Crystal	Case	Theory	Directionally averaged hole effective mass (harmonic mean) [m_0]
GaSBr	isolated sheet, biaxial in-plane strain ε = +1%	PBEsol+SOC	0.434